With HSE06 ΔSCF on r²SCAN+rVV10 geometries, we obtain for a C atom (in C12H31MoN4; bonded to N and 3 C; C-N 1.48 Å, C-C 1.52 to 1.53 Å) of the adsorbed product of the step O-H* + Mo(NtBu)2(NMe2)2 → O-Mo(NtBu)(NHtBu)(NMe2)2* on α-cristobalite SiO₂ (101) with silanol number αOH = 4.9 nm⁻² (single silanols) (adsorbate coverage of 0.61 per nm²) (remark: not checked against measurements; the product may have lower forms) a core-level C 1s binding-energy shift (relative to C bonded to N and 3 C in gaseous Mo(NtBu)2(NMe2)2) of 0.10 eV.